beta-TeO2 [Pbca, orthorhombic], (001) plane strained biaxially by -1.5%; AK13; hole mass (harmonic mean over directions): 1.020 m_e
ZnTiF6 [P-31c, trigonal]; r²SCAN (remark: doubtful); hole mass (harmonic mean over directions): 3.492 m_e